Calculations on Sc₆SeS₅ in C2/m with r²SCAN yield a scandium 3d occupation number per atom of 2.0, a centroid of the occupied Sc 3d PDOS (EF = 0) of -3.56 eV, a selenium 4p occupation number per atom of 4.8, a centroid of the occupied Se 4p PDOS (EF = 0) of -5.01 eV, a sulfur 3p occupation number per atom of 4.8 and a centroid of the occupied S 3p PDOS (EF = 0) of -5.70 eV. With r²SCAN+rVV10, we obtain for Ga2BiSb in I-42d a gallium 4s occupation number per atom of 1.2, a centroid of the occupied Ga 4s PDOS (EF = 0) of -6.90 eV, a gallium 4p occupation number per atom of 2.0, a bismuth 6s occupation number per atom of 1.6, a centroid of the occupied Bi 6s PDOS (EF = 0) of -11.34 eV and a bismuth 6p occupation number per atom of 3.2. With r²SCAN, we obtain for La2Pt3Sn5 in Cmc21 a tin 5s occupation number per atom of 1.4, a centroid of the occupied Sn 5s PDOS (EF = 0) of -7.89 eV, a tin 5p occupation number per atom of 2.6 and a centroid of the occupied Sn 5p PDOS (EF = 0) of -3.61 eV. With r²SCAN+U, we obtain for scottyite (BaCu₂Si₂O₇) a barium 5p occupation number per atom of 5.9, a DOS-weighted average of E − E_VBM over occupied Ba 5p states of -10.73 eV, a copper 3d occupation number per atom of 9.2, a DOS-weighted average of E − E_VBM over occupied Cu 3d states of -3.24 eV, a silicon 3p occupation number per atom of 0.9 and a DOS-weighted average of E − E_VBM over occupied Si 3p states of -4.54 eV. Calculations on vasilite (Pd₁₆S₇) with r²SCAN yield a palladium 4d occupation number per atom of 9.2, a centroid of the occupied Pd 4d PDOS (EF = 0) of -2.60 eV, a sulfur 3p occupation number per atom of 4.4 and a centroid of the occupied S 3p PDOS (EF = 0) of -4.84 eV. Calculations on La₂Au₄Ga₃Bi in P4̄m2 with r²SCAN yield a bismuth 6p occupation number per atom of 3.3 and a centroid of the occupied Bi 6p PDOS (EF = 0) of -3.60 eV. With r²SCAN, we obtain for CdPd₂PtO₆ in Cmmm an oxygen 2p occupation number per atom of 4.9 and a centroid of the occupied O 2p PDOS (EF = 0) of -4.58 eV. Calculations on Ti5P3O in P63/mcm with r²SCAN yield a titanium 3d occupation number per atom of 3.0, a centroid of the occupied Ti 3d PDOS (EF = 0) of -2.50 eV, a phosphorus 3p occupation number per atom of 3.8, a centroid of the occupied P 3p PDOS (EF = 0) of -4.69 eV, an oxygen 2p occupation number per atom of 4.9 and a centroid of the occupied O 2p PDOS (EF = 0) of -6.93 eV. Calculations on VCoNi₆ in Amm2 with r²SCAN yield a vanadium 3d occupation number per atom of 3.9, a centroid of the occupied V 3d PDOS (EF = 0) of -2.75 eV, a cobalt 3d occupation number per atom of 7.8, a centroid of the occupied Co 3d PDOS (EF = 0) of -2.74 eV, a nickel 3d occupation number per atom of 8.8 and a centroid of the occupied Ni 3d PDOS (EF = 0) of -2.30 eV. With r²SCAN+rVV10, we obtain for C₁₃H₁₀N₂O in P2₁ a nitrogen 2p occupation number per atom of 3.7 and a DOS-weighted average of E − E_VBM over occupied N 2p states of -5.51 eV. With r²SCAN, we obtain for Pr5GeSi2 in I4/mcm a praseodymium 5d occupation number per atom of 2.2, a centroid of the occupied Pr 5d PDOS (EF = 0) of -1.55 eV, a germanium 4s occupation number per atom of 1.4, a centroid of the occupied Ge 4s PDOS (EF = 0) of -8.05 eV, a germanium 4p occupation number per atom of 3.1 and a centroid of the occupied Ge 4p PDOS (EF = 0) of -1.87 eV. With r²SCAN+rVV10, we obtain for C₉H₁₄CdN₃NaO₁₀ in P1̄ a nitrogen 2p occupation number per atom of 3.8, a DOS-weighted average of E − E_VBM over occupied N 2p states of -5.02 eV, a hydrogen 1s occupation number per atom of 0.6 and a DOS-weighted average of E − E_VBM over occupied H 1s states of -5.18 eV. With r²SCAN+rVV10, we obtain for SrHfTe₃ in Pnma a hafnium 5d occupation number per atom of 2.7, a tellurium 5s occupation number per atom of 1.8, a centroid of the occupied Te 5s PDOS (EF = 0) of -11.17 eV, a tellurium 5p occupation number per atom of 4.8 and a centroid of the occupied Te 5p PDOS (EF = 0) of -2.75 eV. With r²SCAN, we obtain for Ba₃Sr₈Ca₃ in C2/m a barium 5p occupation number per atom of 6.0 and a centroid of the occupied Ba 5p PDOS (EF = 0) of -14.71 eV. With r²SCAN, we obtain for Ba₂VO₂F₅ in P1̄ a barium 5p occupation number per atom of 5.9, a DOS-weighted average of E − E_VBM over occupied Ba 5p states of -9.05 eV, a vanadium 3d occupation number per atom of 2.8, a DOS-weighted average of E − E_VBM over occupied V 3d states of -2.91 eV, an oxygen 2p occupation number per atom of 4.7 and a DOS-weighted average of E − E_VBM over occupied O 2p states of -1.45 eV. With r²SCAN, we obtain for Na₂Tl₂B₁₀O₁₇ in C2/c a thallium 6s occupation number per atom of 1.9, a DOS-weighted average of E − E_VBM over occupied Tl 6s states of -2.65 eV, a thallium 6p occupation number per atom of 0.4, a DOS-weighted average of E − E_VBM over occupied Tl 6p states of -2.10 eV, a boron 2p occupation number per atom of 1.1 and a DOS-weighted average of E − E_VBM over occupied B 2p states of -5.24 eV. With r²SCAN+rVV10, we obtain for BaSnSeS in P6₃mc a barium 5p occupation number per atom of 6.0, a DOS-weighted average of E − E_VBM over occupied Ba 5p states of -13.86 eV, a tin 5s occupation number per atom of 1.8, a DOS-weighted average of E − E_VBM over occupied Sn 5s states of -6.50 eV, a tin 5p occupation number per atom of 2.0 and a selenium 4p occupation number per atom of 4.8. With r²SCAN, we obtain for LiScSi₂O₆ clinopyroxene in P2₁/c a scandium 3d occupation number per atom of 1.2, a DOS-weighted average of E − E_VBM over occupied Sc 3d states of -2.63 eV, a silicon 3p occupation number per atom of 0.9, a DOS-weighted average of E − E_VBM over occupied Si 3p states of -4.08 eV, an oxygen 2p occupation number per atom of 5.1 and a DOS-weighted average of E − E_VBM over occupied O 2p states of -2.25 eV. Calculations on Mg14InSn in P4/mmm with r²SCAN yield a tin 5p occupation number per atom of 4.2 and a centroid of the occupied Sn 5p PDOS (EF = 0) of -2.78 eV. With r²SCAN+rVV10, we obtain for Nb2PdSe4S2 in C2/m a palladium 4d occupation number per atom of 8.9, a centroid of the occupied Pd 4d PDOS (EF = 0) of -3.31 eV, a niobium 4d occupation number per atom of 3.9, a selenium 4p occupation number per atom of 4.3, a centroid of the occupied Se 4p PDOS (EF = 0) of -3.26 eV and a sulfur 3p occupation number per atom of 4.4. With r²SCAN, we obtain for VMnFeIr in F4̄3m an iridium 5d occupation number per atom of 8.0 and a centroid of the occupied Ir 5d PDOS (EF = 0) of -3.77 eV. Calculations on C₁₆H₁₈CuO₁₀ in P1̄ with r²SCAN+rVV10 yield a copper 3d occupation number per atom of 9.2, a DOS-weighted average of E − E_VBM over occupied Cu 3d states of -1.84 eV, a hydrogen 1s occupation number per atom of 0.6, a DOS-weighted average of E − E_VBM over occupied H 1s states of -6.45 eV, a carbon 2p occupation number per atom of 2.7 and a DOS-weighted average of E − E_VBM over occupied C 2p states of -5.05 eV. With r²SCAN, we obtain for Y₆Ni₁₃Al₄ in Im3̄m an yttrium 4d occupation number per atom of 2.3, a centroid of the occupied Y 4d PDOS (EF = 0) of -2.65 eV, a nickel 3d occupation number per atom of 8.9, a centroid of the occupied Ni 3d PDOS (EF = 0) of -2.07 eV, an aluminum 3p occupation number per atom of 2.4 and a centroid of the occupied Al 3p PDOS (EF = 0) of -3.28 eV. With r²SCAN, we obtain for Ag2Au5Zn4 in P-1 a silver 4d occupation number per atom of 9.9, a centroid of the occupied Ag 4d PDOS (EF = 0) of -5.05 eV, a gold 5d occupation number per atom of 9.8, a centroid of the occupied Au 5d PDOS (EF = 0) of -4.63 eV, a zinc 3d occupation number per atom of 10 and a centroid of the occupied Zn 3d PDOS (EF = 0) of -7.71 eV. Calculations on PrRu₂Al₁₀ in Cmcm with r²SCAN yield a praseodymium 5d occupation number per atom of 2.5, a centroid of the occupied Pr 5d PDOS (EF = 0) of -2.62 eV, a ruthenium 4d occupation number per atom of 7.7, a centroid of the occupied Ru 4d PDOS (EF = 0) of -2.66 eV, an aluminum 3p occupation number per atom of 2.1 and a centroid of the occupied Al 3p PDOS (EF = 0) of -3.89 eV. Calculations on Rb₂Pt₃S₄ in Fmmm with r²SCAN+rVV10 yield a rubidium 4p occupation number per atom of 6.0, a DOS-weighted average of E − E_VBM over occupied Rb 4p states of -11.51 eV, a platinum 5d occupation number per atom of 8.7, a DOS-weighted average of E − E_VBM over occupied Pt 5d states of -2.85 eV, a sulfur 3p occupation number per atom of 4.6 and a DOS-weighted average of E − E_VBM over occupied S 3p states of -3.83 eV. Calculations on K3BiPu3Se8 in R-3m with r²SCAN+rVV10 yield a plutonium 5f occupation number per atom of 5.2, a centroid of the occupied Pu 5f PDOS (EF = 0) of -1.03 eV, a selenium 4p occupation number per atom of 4.6 and a centroid of the occupied Se 4p PDOS (EF = 0) of -2.28 eV. Calculations on La₆YMg₅ in Cmmm with r²SCAN yield a lanthanum 5d occupation number per atom of 2.7, a centroid of the occupied La 5d PDOS (EF = 0) of -1.07 eV, a lanthanum 4f occupation number per atom of 0.1, a centroid of the occupied La 4f PDOS (EF = 0) of -0.62 eV, an yttrium 4d occupation number per atom of 1.9 and a centroid of the occupied Y 4d PDOS (EF = 0) of -1.02 eV. With r²SCAN, we obtain for YScPt₂Ga₂ in P3̄m1 a gallium 4s occupation number per atom of 1.2, a centroid of the occupied Ga 4s PDOS (EF = 0) of -6.83 eV, a gallium 4p occupation number per atom of 2.4 and a centroid of the occupied Ga 4p PDOS (EF = 0) of -2.91 eV. With r²SCAN+rVV10, we obtain for Sb₃SeI₄Cl₃ in P3m1 an antimony 5s occupation number per atom of 2.0, a DOS-weighted average of E − E_VBM over occupied Sb 5s states of -7.90 eV, an antimony 5p occupation number per atom of 2.3, a selenium 4p occupation number per atom of 4.4, a DOS-weighted average of E − E_VBM over occupied Se 4p states of -2.24 eV and an iodine 5p occupation number per atom of 5.2. Calculations on RbCoNbS₃ in P2₁/m with r²SCAN yield a rubidium 4p occupation number per atom of 6.0, a centroid of the occupied Rb 4p PDOS (EF = 0) of -11.99 eV, a cobalt 3d occupation number per atom of 7.7, a centroid of the occupied Co 3d PDOS (EF = 0) of -2.36 eV, a niobium 4d occupation number per atom of 4.0 and a sulfur 3p occupation number per atom of 4.7. With r²SCAN+rVV10, we obtain for C₆H₄N₂S₄ in P2₁/c a carbon 2p occupation number per atom of 2.7, a DOS-weighted average of E − E_VBM over occupied C 2p states of -6.03 eV, a hydrogen 1s occupation number per atom of 0.6, a DOS-weighted average of E − E_VBM over occupied H 1s states of -7.67 eV, a nitrogen 2p occupation number per atom of 3.4 and a DOS-weighted average of E − E_VBM over occupied N 2p states of -4.87 eV.